Simulation summary

uncovered (111) face of rhodium, surface Rh atom (bonded to 9 Rh, and to 2 C of the adsorbate; 0.2 Å above the adsorbate-free surface's top heavy atom; one of 2 alike) beside intact adsorbed MgCp2, adsorbed at a surface density of 1.01 × 10¹⁴ per cm² by r2SCAN ΔSCF on r2SCAN+rVV10 geometries (remark: its lab check passed, but had no case like this; partly dissociated, with a bond stretched by over 18%; at best metastable, as a reacted form is lower) → core-level Rh 3d5/2 binding energy (from the Fermi level, calibrated to one measured line) 306.97 eV, core-level Rh 3d5/2 binding-energy shift (relative to the substrate's own line) -0.25 eV, initial-state part of the Rh 3d5/2 shift (relative to the substrate's own line) -0.39 eV, final-state (screening) part of the Rh 3d5/2 shift (relative to the substrate's own line) 0.14 eV